{"compound": "CuAl2", "system": "(100) surface slab, thickness ~9 Å, Ir replacing the outermost Al atoms", "method": "GGA-PBEsol", "work function Φ [eV]": 5.12}
{"compound": "Heusler Ru2AlTi(110)", "system": "4.3 Å thick layer", "method": "r2SCAN meta-GGA", "work function Φ [eV]": 4.63}